First-principles data

Ti2GeO2 (space group Immm) was studied in r2SCAN meta-GGA (remark: the magnetic order is undecided), where its net magnetic moment μ equals 0.01 μB/atom.
Within r²SCAN+U, BaNiInO4 (space group Pnma) is found to have a net magnetic moment μ of 0.00 μB/atom.
orthorhombic Mg1 O3 V1 (space group Imma, No. 74) was studied in r²SCAN+U (remark: the magnetic order is undecided), where its net magnetic moment μ equals 0.20 μB/atom.
Sc2GeSe5 (space group P21/c) was studied in r²SCAN+rVV10, where its net magnetic moment μ equals 0.00 μB/atom.
GeIrO3 (space group Pmn21) was studied in r2SCAN meta-GGA, where its net magnetic moment μ equals 0.00 μB/atom.
Within r2SCAN meta-GGA, orthorhombic Ca1 Fe1 In1 (space group Cmmm, No. 65) (remark: the magnetic order is undecided) is found to have a net magnetic moment μ of 0.91 μB/atom.
Within r2SCAN meta-GGA, trigonal Fe1 Sb6 Ti5 (space group P-3m1, No. 164) is found to have a net magnetic moment μ of 0.00 μB/atom.
C14 TiMn2 was studied in DFT (PBEsol), where its net magnetic moment μ equals 0.00 μB/atom.